Simulation summary

Task: estimate the hybrid DFT (HSE06) result for rhombohedral K₃Cu₃P₂ (R3̄m, No. 166).
Answer: ε_∞ 5.87, index of refraction 2.42, optical birefringence 0.315, below-bandgap Fresnel reflectance 0.173 and electronic polarizability α_e 27.4 Å³ per formula unit

Q: What does hybrid DFT (HSE06) give for orthorhombic Ba₂ZnS₃ (Pnma, No. 62)?
A: The ε_∞ is 4.82, the index of refraction is 2.20, the optical birefringence is 0.030, the below-bandgap Fresnel reflectance is 0.140 and the electronic polarizability α_e is 21.2 Å³ per formula unit.

Task: estimate the hybrid DFT (HSE06) result for rhombohedral Mg₃Ga₂Se₆ (R3, No. 146).
Answer: ε_∞ 5.10, index of refraction 2.26, optical birefringence 0.009, below-bandgap Fresnel reflectance 0.149 and electronic polarizability α_e 39.5 Å³ per formula unit

Q: What does hybrid DFT (HSE06) give for rhombohedral TlErS₂ (R3̄m, No. 166)?
A: The ε_∞ is 6.46, the index of refraction is 2.54, the optical birefringence is 0.134, the below-bandgap Fresnel reflectance is 0.189 and the electronic polarizability α_e is 15.5 Å³ per formula unit.